Relaxed structures from a DFT study of interstitial C in InAlP2 (P-4m2)

They can include metastable forms and reference structures, such as a clean host or a free molecule. Learned potentials proposed many of the starting structures, and made any amorphous part.

A periodic cell (Al12CIn12P24, charge +2), relaxed in r2SCAN with forces of up to 0.21 eV/Å left:
49
Lattice="-4.0164 -8.0328 -5.6938 4.0164 -8.0328 5.6938 -8.0328 4.0164 5.6938" pbc="T T T"
In -3.911 -7.958 -5.54
Al -6.168 -5.955 -2.792
C -2.74 -5.287 -2.83
P -2.28 -4.002 -1.721
P -5.997 -8.013 -1.622
P -6.053 -3.956 -1.589
P -2.033 -12.153 -1.537
P -1.953 -8.384 -1.483
In -4.039 -12.02 0.01
In -4.032 -8.01 -0.032
In -8.021 -4.134 -0.049
In -4.193 -3.975 0.084
P -7.741 -2.098 1.439
P -4.049 -10.004 1.538
P -7.981 -6.106 1.521
P -3.99 -6.023 1.522
P -0.007 -6.035 1.519
P 0.026 -2.091 1.47
P -3.906 -1.966 1.535
P -0.036 -9.982 1.611
P 0.019 -13.779 1.731
Al -2.074 -9.957 2.849
Al -10.003 -6.241 2.764
Al -5.988 -6.068 2.837
Al -1.993 -6.009 2.838
Al -9.442 -2.649 2.837
Al -1.927 -2.024 2.828
Al -6.035 -10.042 2.854
Al 1.955 -9.879 2.851
Al -5.853 -2.054 2.864
P -5.968 -4.064 4.129
P -1.997 -4.013 4.128
P -6.013 -0.039 4.112
P -6.035 -12.036 4.167
P -6.021 -8.05 4.171
P -2.027 -7.988 4.164
P 2.061 -7.975 4.258
In -8.106 -0.097 5.541
In -8.061 -7.841 5.632
In -4.03 -8.011 5.729
In -0.02 -7.985 5.7
In -7.943 -4.038 5.706
In -3.978 -4.049 5.707
In -3.993 -0.071 5.657
P -4.006 -2.039 7.241
P -4.058 -6.039 7.309
P -0.065 -5.986 7.253
Al -6.008 -2.053 8.523
Al -2.049 -6.029 8.58

A periodic cell (Al12CIn12P24, charge +2, atomic moments summing to 1 μB), relaxed in r2SCAN with forces of up to 0.17 eV/Å left:
49
Lattice="-4.0164 -8.0328 -5.6938 4.0164 -8.0328 5.6938 -8.0328 4.0164 5.6938" pbc="T T T"
Al -6.147 -6.017 -2.769
C -2.805 -5.206 -2.838
P -2.297 -3.962 -1.711
P -6.019 -8.051 -1.569
P -6.034 -3.993 -1.574
P -2.03 -12.131 -1.547
P -1.965 -8.333 -1.493
In -4.028 -12.034 0.015
In -4.03 -8.021 -0.013
In -8.006 -4.134 -0.041
In -4.145 -3.994 0.098
In -11.978 -3.945 0.075
P -7.765 -2.098 1.448
P -4.022 -10.025 1.544
P -7.993 -6.1 1.533
P -3.99 -6.036 1.54
P -0.017 -6.037 1.518
P 0.014 -2.042 1.495
P -0.007 -9.995 1.593
P -3.924 -1.975 1.555
P -0.029 -13.762 1.734
Al -6.02 -10.043 2.839
Al -10.008 -6.204 2.777
Al -5.989 -6.064 2.836
Al -9.504 -2.571 2.83
Al -1.948 -2.029 2.846
Al -2.042 -9.999 2.855
Al -1.998 -6.032 2.852
Al -5.88 -2.051 2.866
P -6.005 -8.051 4.149
P -5.969 -4.059 4.128
P -1.983 -4.027 4.127
P -6.036 -0.031 4.115
P -6.016 -12.032 4.158
P -2.012 -8.019 4.162
P 2.033 -7.97 4.221
In -8.036 -7.879 5.606
In -8.095 -0.058 5.587
In -4.024 -8.032 5.719
In -0.019 -8.002 5.711
In -7.949 -4.037 5.687
In -3.971 -4.05 5.689
In -4.017 -0.071 5.684
P -4.006 -2.052 7.241
P -4.018 -6.036 7.267
P -0.04 -6.001 7.26
Al -6.018 -5.876 8.51
Al -6.01 -2.033 8.514
Al -2.032 -6.026 8.57

A periodic cell (Al12CIn12P24, charge +4), relaxed in r2SCAN with forces of up to 0.29 eV/Å left:
49
Lattice="-4.0164 -8.0328 -5.6938 4.0164 -8.0328 5.6938 -8.0328 4.0164 5.6938" pbc="T T T"
P -3.933 -6.441 -3.923
C -3.436 -8.041 -3.236
Al -6.141 -6.052 -2.747
P -2.278 -8.022 -1.859
P -2.041 -12.172 -1.519
P -6.132 -8.024 -1.471
P -6.028 -4.023 -1.549
P -2.058 -3.907 -1.519
In -8.024 -4.019 0.035
In -4.069 -3.995 0.037
In -4.171 -8.02 0.078
P -3.978 -10.054 1.514
P -3.988 -6.001 1.543
P -7.955 -1.978 1.527
P -4.004 -1.987 1.547
P -0.02 -10.136 1.563
P -7.973 -6.03 1.566
P -0.021 -5.957 1.564
P 0.092 -1.603 1.759
Al -5.982 -10.059 2.789
Al -5.979 -6.049 2.837
Al -5.989 -1.981 2.843
Al -9.873 -1.8 2.843
Al -2.04 -10.056 2.868
Al -9.883 -6.223 2.873
Al -2.031 -6.027 2.865
Al -2.11 -1.962 2.946
P 1.891 -8.054 4.043
P -5.923 -12.053 4.08
P -5.925 -8.075 4.1
P -1.977 -8.039 4.104
P -6.018 -4.017 4.097
P -1.995 -4.007 4.11
P -5.962 0.043 4.117
In -7.97 -7.831 5.437
In -8.003 -0.212 5.456
In -3.94 -8.014 5.677
In -0.026 -8.036 5.699
In -3.992 -4.011 5.675
In -0.044 -4.028 5.712
In -4.07 -0.018 5.784
In -7.726 -4.03 5.892
P -3.983 -6.018 7.209
P 0.017 -6.036 7.214
P -3.997 -2.04 7.249
Al -5.971 -6.018 8.471
Al -1.98 -6.011 8.487
Al -5.988 -2.044 8.494
In -4.037 -4.006 11.002

A periodic cell (Al12CIn12P24), relaxed in r2SCAN with forces of up to 0.23 eV/Å left:
49
Lattice="-4.0164 -8.0328 -5.6938 4.0164 -8.0328 5.6938 -8.0328 4.0164 5.6938" pbc="T T T"
Al -6.167 -6.067 -3.115
P -3.631 -6.058 -3.017
P -6.069 -8.037 -1.682
P -6.094 -4.091 -1.692
P -2.05 -12.098 -1.611
P -1.868 -8.114 -1.506
P -1.885 -4.041 -1.51
In -4.037 -8.019 -0.143
In -8.036 -4.097 -0.08
In -4.061 -4.116 -0.14
In -0.108 -15.912 -0.003
In -0.103 -12.284 0.003
C -0.608 -14.11 1.283
P -4.06 -10.051 1.44
P -7.767 -2.055 1.41
P -3.941 -2.073 1.43
P -8.015 -6.072 1.507
P -4.046 -6.073 1.485
P 0 -6.071 1.51
P 0.06 -1.913 1.54
P -0.009 -10.224 1.552
Al -6.029 -10.079 2.79
Al -2.074 -10.096 2.766
Al 1.994 -10.114 2.831
Al -6.031 -6.089 2.827
Al -2.029 -6.06 2.763
Al -9.989 -6.047 2.825
Al -5.87 -2.052 2.803
Al -1.983 -2.027 2.768
Al -9.426 -2.061 2.995
P -2.054 -8.073 4.033
P -2.035 -4.045 4.038
P -6.096 -12.041 4.15
P -6.081 -8.116 4.15
P 1.951 -8.076 4.087
P -5.997 -4.067 4.103
P -6.014 -0.036 4.102
In -0.078 -8.07 5.623
In -4.021 -8.041 5.627
In -0.061 -4.046 5.614
In -3.994 -0.042 5.637
In -3.994 -4.051 5.652
In -7.926 -4.152 5.762
In -7.937 0.038 5.765
P -4.072 -6.059 7.204
P -0.204 -6.049 7.15
P -4.029 -2.044 7.2
Al -2.11 -6.039 8.537
Al -6.043 -2.056 8.495

A periodic cell (Al12CIn12P24, atomic moments summing to 1 μB), relaxed in r2SCAN with forces of up to 0.29 eV/Å left:
49
Lattice="-4.0164 -8.0328 -5.6938 4.0164 -8.0328 5.6938 -8.0328 4.0164 5.6938" pbc="T T T"
C -3.933 -6.03 -3.233
Al -5.844 -6.035 -2.63
Al -2.09 -6.026 -2.613
P -2.089 -12.013 -1.681
P -6.012 -8.087 -1.452
P -1.961 -8.094 -1.458
P -1.962 -3.967 -1.453
P -6.023 -3.983 -1.438
In -3.956 -12.095 0.049
In -3.982 -8.072 0.056
In -8.03 -8.05 0.05
In -8.045 -3.987 0.079
In -3.984 -3.98 0.059
In 0.039 -4.008 0.071
P -0.412 -14.076 0.829
P 0.005 -10.133 1.542
P -3.973 -10.079 1.589
P -8.024 -6.025 1.578
P -3.973 -6.024 1.562
P 0 -6.046 1.568
P -4.037 -1.998 1.628
P -0.025 -1.95 1.55
P -8.138 -2.004 1.651
Al -5.996 -10.064 2.841
Al -10.062 -5.969 2.811
Al -5.981 -6.011 2.831
Al -1.98 -10.073 2.894
Al -1.991 -6.046 2.891
Al -6.073 -2.011 2.895
Al -2.014 -2.011 2.896
P 1.924 -8.113 4.012
P -5.949 -12.09 4.099
P -5.944 -8.029 4.09
P -1.972 -8.059 4.184
P -6.005 -4.033 4.167
P -1.961 -4.035 4.176
P -6.009 -0.002 4.182
In -8.056 -7.842 5.411
In -3.993 -8.075 5.734
In 0.056 -8.045 5.741
In -3.982 -4.039 5.701
In -7.986 -4.057 5.754
P -3.958 -6.05 7.253
P 0.166 -6.057 7.319
P -3.999 -2.038 7.27
Al -6.008 -6.109 8.486
Al -1.91 -6.069 8.52
Al -6.023 -2.031 8.517
In -4.046 -4.25 11.107

A periodic cell (Al12CIn12P24, charge -2), relaxed in r2SCAN with forces of up to 0.30 eV/Å left:
49
Lattice="-4.0164 -8.0328 -5.6938 4.0164 -8.0328 5.6938 -8.0328 4.0164 5.6938" pbc="T T T"
Al -2.026 -10.009 -2.793
Al -6.109 -5.975 -2.796
Al -2.019 -5.946 -2.779
P -2.071 -12.011 -1.479
P -6.017 -7.982 -1.495
P -2.008 -7.977 -1.508
P -6.179 -3.967 -1.479
P -2.032 -3.962 -1.471
In -0.023 -12.005 0.044
In -4.105 -3.958 -0.003
In -7.996 -7.967 0.096
In -3.999 -7.976 0.078
In -0.004 -7.985 0.058
In -0.011 -3.951 0.061
In -8.249 -3.792 0.095
In -4.091 -12.04 0.175
P 0.019 -1.893 1.547
P -4.09 -9.958 1.625
P -0.043 -10.001 1.606
P -0.028 -5.969 1.615
P -8.079 -5.902 1.573
P -4.043 -5.94 1.593
P -4.012 -1.984 1.593
P -0.03 -13.97 1.658
P -8.006 -1.866 1.701
Al 2 -10.051 2.84
Al -2.075 -10.019 2.869
Al -2.044 -5.974 2.905
Al 2.001 -5.983 2.899
Al -6.062 -5.92 2.881
Al -5.994 -2.006 2.94
Al -1.989 -1.947 2.874
Al -6.059 -10.056 3.1
P -5.332 -12.406 3.22
P 2.136 -8.047 4.105
P -6.094 -7.91 4.135
P -2.021 -8.016 4.155
P -6.001 -3.984 4.233
P -2.012 -3.961 4.197
P -6.001 -0.075 4.253
C -6.005 -11.378 4.564
In -7.824 -11.867 5.645
In -4.085 -8.052 5.643
In 0.1 -8.124 5.576
In -3.972 -3.976 5.826
P 0.07 -6.201 7.127
P -4.088 -6.098 7.204
P -4 -1.956 7.358
Al -2.022 -6.381 8.345

A periodic cell (Al12CIn12P24, charge -1, atomic moments summing to 0.5 μB), relaxed in r2SCAN with forces of up to 0.29 eV/Å left:
49
Lattice="-4.0164 -8.0328 -5.6938 4.0164 -8.0328 5.6938 -8.0328 4.0164 5.6938" pbc="T T T"
Al -6.136 -6.061 -3.154
P -3.673 -6.027 -3.061
P -6.058 -8.035 -1.694
P -6.104 -4.091 -1.693
P -2.063 -12.075 -1.649
P -1.805 -8.13 -1.467
P -1.82 -4.026 -1.454
In -4.005 -8.017 -0.182
In -4.037 -4.129 -0.185
In -8.045 -4.075 -0.078
In -0.163 -15.902 0.008
In -0.158 -12.293 0.005
C -0.653 -14.097 1.185
P -4.06 -10.048 1.438
P -3.948 -2.083 1.426
P -8.003 -6.069 1.5
P -4.037 -6.075 1.468
P 0.015 -6.074 1.513
P -7.806 -2.055 1.453
P -0.001 -10.244 1.566
P 0.074 -1.888 1.558
Al -6.029 -10.079 2.803
Al -2.073 -10.099 2.768
Al -6.015 -6.095 2.821
Al -2.024 -6.065 2.755
Al -9.974 -6.02 2.831
Al -5.878 -2.054 2.804
Al -1.982 -2.026 2.762
Al 1.993 -10.142 2.852
Al -9.501 -2.059 3.032
P -2.07 -8.074 4.039
P -2.031 -4.048 4.035
P 1.93 -8.095 4.062
P -5.981 -4.073 4.107
P -6.001 -0.039 4.11
P -6.116 -12.047 4.158
P -6.101 -8.108 4.157
In -4.043 -8.058 5.641
In -0.08 -8.072 5.621
In -0.049 -4.046 5.609
In -3.971 -0.044 5.63
In -3.982 -4.058 5.658
In -7.898 -4.179 5.791
In -7.908 0.064 5.8
P -4.075 -6.067 7.212
P -0.207 -6.048 7.151
P -4.026 -2.044 7.203
Al -2.109 -6.04 8.543
Al -6.045 -2.058 8.502

A periodic cell (Al12CIn12P24, charge +1, atomic moments summing to 0.5 μB), relaxed in r2SCAN with forces of up to 0.24 eV/Å left:
49
Lattice="-4.0164 -8.0328 -5.6938 4.0164 -8.0328 5.6938 -8.0328 4.0164 5.6938" pbc="T T T"
In -3.927 -7.91 -5.538
Al -6.126 -5.983 -2.809
C -2.76 -5.267 -2.827
P -2.302 -3.971 -1.708
P -2.031 -12.136 -1.552
P -6.001 -8.029 -1.595
P -6.044 -3.983 -1.577
P -1.948 -8.371 -1.5
In -0.118 -4.091 -0.162
In -8.008 -4.132 -0.058
In -4.029 -12.028 0.012
In -4.016 -8.005 -0.032
In -4.129 -3.966 0.069
P -7.738 -2.108 1.448
P -4.034 -10.01 1.54
P -7.988 -6.102 1.526
P -3.991 -6.018 1.53
P -0.008 -6.026 1.506
P 0.015 -2.066 1.458
P -0.018 -9.994 1.593
P -3.92 -1.964 1.556
P -0.022 -13.767 1.724
Al -10.02 -6.228 2.756
Al -5.988 -6.063 2.84
Al -1.99 -6.022 2.836
Al -9.476 -2.607 2.829
Al -1.929 -2.019 2.827
Al -6.027 -10.047 2.853
Al -2.047 -9.99 2.851
Al 1.976 -9.914 2.859
Al -5.861 -2.042 2.874
P -5.969 -4.056 4.136
P -1.988 -4.018 4.123
P -6.03 -0.033 4.131
P -6.038 -12.037 4.173
P -6.021 -8.049 4.162
P -2.023 -8.005 4.162
P 2.055 -7.974 4.244
In -8.06 -7.909 5.646
In -4.034 -8.031 5.734
In -0.016 -7.988 5.707
In -3.971 -4.054 5.701
In -7.952 -4.047 5.711
In -3.996 -0.069 5.665
P -4.008 -2.044 7.243
P -4.046 -6.036 7.288
P -0.059 -5.989 7.265
Al -6.019 -2.048 8.524
Al -2.046 -6.029 8.579

A periodic cell (Al12CIn12P24, charge +2), relaxed in r2SCAN with forces of up to 0.30 eV/Å left:
49
Lattice="-4.0164 -8.0328 -5.6938 4.0164 -8.0328 5.6938 -8.0328 4.0164 5.6938" pbc="T T T"
Al -6.012 -6.019 -2.854
Al -2.054 -10.097 -2.81
P -2.001 -8.061 -1.551
P -6.079 -4.022 -1.584
P -2.002 -12.128 -1.534
P -6.058 -7.944 -1.502
P -2.001 -4.101 -1.515
In -4.077 -3.932 -0.098
In -3.985 -12.095 0.034
In -4.005 -8.043 -0.012
In -11.953 -4.127 0.047
In -8.048 -4.024 0.017
In -0.106 -4.157 0.18
P -4.254 -5.946 1.429
P 0.109 -10.211 1.512
P -3.964 -10.04 1.543
P -8.013 -1.968 1.479
P 0.015 -14.143 1.554
P -8.129 -6.022 1.566
P -0.052 -2.08 1.633
P -4.052 -2.028 1.591
P -0.015 -6.388 1.762
Al -1.902 -10.203 2.709
Al -5.969 -10.085 2.844
Al -6.15 -6.03 2.842
Al -2.547 -5.382 2.827
Al -10.013 -2.041 2.815
C -1.286 -6.811 2.925
Al -6.079 -2.005 2.865
Al -2.058 -1.86 2.89
P -1.703 -8.142 3.978
P -6.002 -12.093 4.127
P -5.957 -8.056 4.081
P -6.02 -4.032 4.134
P 2.115 -8.172 4.162
P -2.068 -3.735 4.305
P -6.116 -0.07 4.255
In -3.875 -8.004 5.549
In -7.946 -8.187 5.635
In -8.011 -4.257 5.625
In -4.057 0.007 5.723
In 0.22 -8.076 5.793
In -4.103 -3.993 5.8
P -3.958 -6.078 7.206
P -0.017 -6.065 7.272
P -3.999 -1.987 7.293
Al -5.934 -6.151 8.534
Al -2.025 -6.101 8.598
Al -5.89 -2.127 8.676

A periodic cell (Al12CIn12P24, charge +2, atomic moments summing to 1 μB), relaxed in r2SCAN with forces of up to 0.16 eV/Å left:
49
Lattice="-4.0164 -8.0328 -5.6938 4.0164 -8.0328 5.6938 -8.0328 4.0164 5.6938" pbc="T T T"
Al -2.046 -10.091 -2.807
Al -6.019 -6.032 -2.849
P -2.009 -8.055 -1.563
P -6.066 -4.029 -1.584
P -1.991 -12.092 -1.502
P -6.053 -7.976 -1.519
P -2.002 -4.092 -1.517
In -4.073 -3.955 -0.08
In -4.009 -8.056 -0.019
In -8.051 -8.028 0.03
In -11.973 -4.12 0.043
In -8.039 -4.03 0.009
In -0.062 -4.121 0.107
P -4.258 -5.979 1.437
P 0.075 -10.166 1.538
P -3.999 -10.059 1.517
P -8 -1.976 1.483
P 0.016 -14.138 1.563
P -8.127 -6.021 1.562
P -0.048 -2.096 1.634
P -4.046 -2.042 1.581
P 0.076 -6.364 1.746
Al -1.974 -10.182 2.717
Al -5.976 -10.083 2.847
Al -6.153 -6.027 2.84
Al -10.01 -2.033 2.816
C -1.164 -6.87 2.871
Al -2.537 -5.514 2.852
Al -6.058 -2.016 2.858
Al -2.065 -1.906 2.887
P -1.706 -8.127 3.969
P -6.006 -12.087 4.138
P -5.966 -8.049 4.09
P -6.019 -4.032 4.135
P 2.093 -8.135 4.18
P -6.078 -0.068 4.227
P -2.078 -3.803 4.281
In -3.927 -7.989 5.6
In -8.026 -4.213 5.621
In -7.953 -8.158 5.672
In 0.012 -4.082 5.717
In 0.151 -8.073 5.783
In -4.101 -3.982 5.799
P -3.974 -6.056 7.233
P -0.015 -6.066 7.277
P -3.991 -1.98 7.298
Al -5.964 -6.11 8.554
Al -2.018 -6.083 8.594
Al -5.88 -2.07 8.686

A periodic cell (Al12CIn12P24, atomic moments summing to 1 μB), relaxed in r2SCAN with forces of up to 0.18 eV/Å left:
49
Lattice="-4.0164 -8.0328 -5.6938 4.0164 -8.0328 5.6938 -8.0328 4.0164 5.6938" pbc="T T T"
Al -2.002 -10.015 -2.817
Al -6.051 -5.97 -2.826
P -1.959 -7.991 -1.559
P -1.997 -3.976 -1.598
P -2.011 -12.016 -1.52
P -5.992 -7.984 -1.536
P -6.029 -3.967 -1.544
In -3.985 -4.034 -0.05
In -0.014 -15.958 0.032
In 0.008 -11.974 0.022
In -3.956 -8.016 -0.012
In -8.023 -4.023 0.017
In -0.045 -3.772 -0.008
In -4.019 -12.047 0.053
In -7.835 -8.101 0.163
P -3.995 -6.014 1.54
P 0.023 -5.883 1.516
P -8.005 -2 1.545
P -3.968 -2.033 1.503
P -0.012 -13.969 1.591
P -3.999 -10.006 1.563
P -0.01 -9.949 1.551
P -8.029 -6.033 1.572
P -0.011 -1.874 1.627
Al -5.975 -2.313 2.705
Al 1.988 -9.975 2.844
Al -5.997 -6.1 2.85
Al -1.981 -5.971 2.834
Al -10.017 -1.979 2.839
Al -5.963 -10.005 2.914
Al -2.001 -9.987 2.86
Al 2.012 -5.976 2.862
Al -2.015 -1.967 2.885
P -1.995 -7.975 4.141
P -5.997 -4.157 4.147
P -6.02 -11.925 4.221
P -5.999 -8.03 4.19
P 1.988 -7.979 4.171
P -1.99 -3.978 4.155
C -6.417 0.786 4.234
P -5.775 -0.779 4.438
In -3.974 -7.987 5.723
In -0.018 -7.988 5.734
In -3.996 -3.983 5.695
In -7.995 -3.91 5.697
P -4.05 -5.966 7.241
P -0.068 -6.006 7.331
P -3.949 -2.065 7.369
Al -2.125 -5.852 8.634

A periodic cell (Al12CIn12P24, atomic moments summing to 1 μB), relaxed in r2SCAN with forces of up to 0.24 eV/Å left:
49
Lattice="-4.0164 -8.0328 -5.6938 4.0164 -8.0328 5.6938 -8.0328 4.0164 5.6938" pbc="T T T"
In -4.225 -7.935 -5.52
Al -6.051 -5.982 -2.803
P -6.021 -8.019 -1.553
P -1.975 -4.024 -1.562
P -2.015 -12.042 -1.526
P -1.986 -8.034 -1.543
P -6.025 -3.977 -1.54
In -0.008 -12.017 0.026
In -4.004 -8.024 -0.009
In -7.998 -4.172 -0.005
In -3.986 -4.021 -0.023
P -4.005 -6.012 1.544
P -8.021 -2.09 1.528
P -3.995 -2.024 1.537
P -4.021 -10.026 1.556
P 0.012 -10.013 1.582
P -8.009 -6.094 1.602
P 0.007 -6.001 1.566
P 0.021 -1.997 1.554
P -0.031 -13.962 1.665
Al -6.041 -9.727 2.766
Al -2.005 -6.006 2.849
Al -6.012 -2.078 2.825
Al -10.008 -2.022 2.849
Al -2.013 -10.009 2.86
Al -10.024 -6.023 2.867
Al -5.996 -5.95 2.866
Al 2.016 -6.005 2.861
Al -1.999 -2.002 2.851
P -2.031 -8.012 4.14
P 1.999 -8.039 4.119
P -2.004 -4.005 4.146
P -6.015 -0.14 4.137
C -5.591 -12.841 4.16
P -6.011 -7.869 4.195
P -5.995 -4.004 4.181
P -6.243 -11.295 4.476
In -4.001 -8.058 5.741
In -0.01 -8.069 5.656
In -8.014 -3.999 5.715
In -3.978 -4.047 5.734
In -0.016 -4.027 5.718
In -8.007 0.009 5.686
In -4.025 -0.024 5.673
P 0.051 -6.074 7.198
P -4.021 -1.999 7.242
P -3.941 -6.045 7.3
Al -5.98 -6.038 8.537
Al -1.884 -6.199 8.573

A periodic cell (Al12CIn12P24, charge -1, atomic moments summing to 0.5 μB), relaxed in r2SCAN with forces of up to 0.37 eV/Å left:
49
Lattice="-4.0164 -8.0328 -5.6938 4.0164 -8.0328 5.6938 -8.0328 4.0164 5.6938" pbc="T T T"
In -4.155 -8.026 -5.484
Al -2.02 -10.046 -2.829
Al -6.101 -5.981 -2.819
Al -2.032 -5.988 -2.835
P -2.004 -12.069 -1.572
P -6.056 -8.014 -1.565
P -2.02 -8.012 -1.573
P -6.132 -3.977 -1.527
P -2.043 -3.988 -1.538
In -4.03 -7.994 -0.028
In -4.077 -3.984 -0.018
In -8.004 -3.96 0.197
P 0.002 -10.071 1.509
P -3.989 -10.015 1.467
P -4.036 -5.988 1.524
P -0.011 -6.023 1.529
P -4.041 -1.98 1.544
P -0.073 -13.972 1.645
P -8.044 -6.032 1.587
P -0.042 -2.06 1.618
P -8.021 -1.896 1.633
Al -6.046 -10.238 2.664
Al -2.022 -10.043 2.791
Al -2.025 -6.013 2.818
Al -6.027 -5.985 2.86
Al -2.057 -2.024 2.875
Al -6.026 -1.891 2.883
C -6.04 -12.17 3.124
P -6.04 -8.062 3.969
P 2.063 -8.062 4.095
P -2.008 -8.043 4.079
P -6.051 -3.952 4.095
P -2.042 -4.031 4.149
P -6.04 0.147 4.103
P -6.095 -11.412 4.732
In -7.97 -8.073 5.616
In -4.088 -8.107 5.552
In 0.027 -8.064 5.604
In -8.037 -4.025 5.677
In -4.071 -4.028 5.681
In 0.004 -4.025 5.674
In -8.035 0.014 5.67
In -4.058 0.057 5.663
P -4.095 -6.108 7.092
P 0.034 -6.079 7.14
P -4.082 -1.978 7.15
Al -2.049 -5.973 8.303
Al -6.013 -6.044 8.484
Al -6.018 -2.013 8.509

A periodic cell (Al12CIn12P24, charge -1, atomic moments summing to 0.5 μB), relaxed in r2SCAN with forces of up to 0.24 eV/Å left:
49
Lattice="-4.0164 -8.0328 -5.6938 4.0164 -8.0328 5.6938 -8.0328 4.0164 5.6938" pbc="T T T"
Al -5.965 -6.055 -2.947
Al -2.513 -10.1 -2.733
P -5.982 -8.056 -1.651
P -1.967 -4.054 -1.69
P -5.916 -4.029 -1.695
P -2.141 -12.146 -1.557
P -2.167 -8.013 -1.559
In -3.943 -4.034 -0.098
In -4.074 -7.992 0.036
In -7.882 -7.849 0.024
In -7.818 -4.209 -0.032
C -7.345 -6.032 1.154
P 0.01 -14.047 1.388
P 0.037 -10.04 1.422
P 0.056 -6.085 1.44
P -0.212 -2.05 1.404
P -3.992 -10.051 1.526
P -3.846 -5.981 1.509
P -8.022 -2.104 1.482
P -4.07 -2.03 1.471
Al -5.936 -6.011 2.582
P -8.373 -5.761 2.56
Al -10.071 -2.068 2.732
Al -1.941 -10.043 2.75
Al -1.89 -6.038 2.8
Al -6.028 -2.008 2.819
Al -2.106 -2.036 2.793
Al -5.968 -10.076 2.855
P 2.044 -8.066 4.036
P -5.959 -8.005 4.018
P -5.958 -4.038 4.041
P -5.918 -12.113 4.15
P -1.956 -8.056 4.08
P -1.983 -4.029 4.101
P -5.949 -0.006 4.162
In -8.023 -7.98 5.495
In -8.038 -4.071 5.489
In -3.99 -8.087 5.632
In 0.054 -8.056 5.626
In -4.005 -3.971 5.648
In -8.025 -0.066 5.6
In -0.046 -4.068 5.739
P 0.008 -6.087 7.23
P -3.965 -6.038 7.171
P -3.952 -1.946 7.218
Al -5.99 -6.052 8.424
Al -6.003 -2.034 8.449
Al -1.991 -6.068 8.529
In -3.98 -4.034 11.291

A periodic cell (Al12CIn12P24, charge +1, atomic moments summing to 0.5 μB), relaxed in r2SCAN with forces of up to 0.10 eV/Å left:
49
Lattice="-4.0164 -8.0328 -5.6938 4.0164 -8.0328 5.6938 -8.0328 4.0164 5.6938" pbc="T T T"
Al -6.015 -6.029 -2.857
Al -2.064 -10.097 -2.795
P -6.065 -4.027 -1.591
P -1.998 -12.118 -1.511
P -1.992 -8.057 -1.548
P -6.053 -7.964 -1.51
P -1.985 -4.095 -1.503
In -4.071 -3.943 -0.087
In -3.999 -8.049 -0.008
In -11.964 -4.129 0.044
In -8.036 -4.024 0.01
In -0.078 -4.196 0.193
P -4.291 -5.963 1.431
P 0.094 -10.191 1.524
P -3.972 -10.057 1.526
P -8.003 -1.959 1.47
P 0.021 -14.145 1.559
P -8.146 -6.021 1.565
P -0.049 -2.092 1.626
P -4.039 -2.033 1.59
P 0.071 -6.372 1.741
Al -1.932 -10.161 2.736
Al -5.965 -10.077 2.84
Al -6.171 -6.036 2.844
Al -10.007 -2.033 2.821
C -1.242 -6.797 2.873
Al -2.581 -5.463 2.858
Al -6.064 -2.012 2.858
Al -2.055 -1.887 2.884
P -1.684 -8.13 3.969
P -5.998 -12.089 4.13
P -5.969 -8.055 4.095
P -6.027 -4.038 4.128
P 2.118 -8.15 4.177
P -6.106 -0.068 4.242
P -2.089 -3.764 4.294
In -3.861 -7.983 5.527
In -7.957 -8.165 5.668
In 0.146 -8.095 5.75
In -8.003 -4.196 5.66
In 0.01 -4.082 5.718
In -4.05 0.002 5.72
In -4.113 -3.981 5.805
P -3.967 -6.072 7.214
P -0.011 -6.083 7.266
P -3.987 -1.98 7.302
Al -5.95 -6.127 8.549
Al -2.016 -6.093 8.59
Al -5.907 -2.104 8.658

A periodic cell (Al12CIn12P24, charge +3, atomic moments summing to 0.5 μB), relaxed in r2SCAN with forces of up to 0.26 eV/Å left:
49
Lattice="-4.0164 -8.0328 -5.6938 4.0164 -8.0328 5.6938 -8.0328 4.0164 5.6938" pbc="T T T"
Al -2.05 -10.094 -2.818
Al -6.016 -6.029 -2.84
P -2.018 -8.059 -1.565
P -6.07 -4.027 -1.569
P -2.005 -12.104 -1.518
P -6.055 -7.969 -1.508
P -2.006 -4.104 -1.518
In -4.069 -3.953 -0.078
In -4.013 -8.056 -0.016
In -8.057 -8.014 0.029
In -8.051 -4.024 0.013
In -11.961 -4.122 0.054
In -0.063 -4.091 0.089
P -4.253 -5.975 1.439
P 0.089 -10.181 1.537
P -3.986 -10.044 1.542
P -8.005 -1.971 1.476
P 0.011 -14.137 1.566
P -8.131 -6.015 1.562
P -0.061 -2.095 1.641
P -4.057 -2.04 1.58
P 0.045 -6.371 1.739
Al -1.945 -10.22 2.704
Al -6.157 -6.022 2.834
Al -10.006 -2.036 2.809
Al -5.975 -10.087 2.853
C -1.174 -6.859 2.855
Al -2.566 -5.48 2.872
Al -6.072 -2.002 2.856
Al -2.074 -1.897 2.896
P -1.706 -8.089 3.95
P -6.013 -12.089 4.135
P -5.972 -8.046 4.078
P -6.013 -4.022 4.131
P 2.097 -8.159 4.168
P -6.078 -0.063 4.227
P -2.076 -3.793 4.301
In -7.956 -8.181 5.649
In -3.956 -7.98 5.608
In -8.027 -4.294 5.572
In 0.021 -4.067 5.731
In 0.225 -8.065 5.821
In -4.107 -3.981 5.806
P -3.967 -6.053 7.231
P -0.014 -6.054 7.282
P -3.991 -1.974 7.291
Al -5.946 -6.14 8.548
Al -2.018 -6.087 8.597
Al -5.839 -2.098 8.71
